Task: estimate the r2SCAN+rVV10 result for Bi2 Cs2 Li1 Y1 in P42/nmc, tetragonal.
Answer: calculated density 5.43 g/cm^3, ΔE vs. competing phases -29 meV per atom and atomization energy per atom 2.90 eV/atom

Q: What does r2SCAN meta-GGA give for B1 N2 Na3 in C2/m, monoclinic?
A: The calculated density is 2.18 g/cm^3, the ΔE vs. competing phases is 35 meV per atom and the atomization energy per atom is 3.78 eV/atom.
In experiments on B1 N2 Na3 (monoclinic, P21/c), the density is 2.15 g/cm³ (X-ray density from lattice parameters).